- InGaZnO4 quenched into the amorphous state at 3 K ps⁻¹, O atom (bonded to 1 In, 2 Ga and 1 Zn at 1.84 to 2.43 Å), undefected host, quenched structure no. 4: HSE06 on r2SCAN geometries (remark: such values missed their lab check; a learned potential made the glass) C_Q (e²qQ/h) of ¹⁷O 3.69 MHz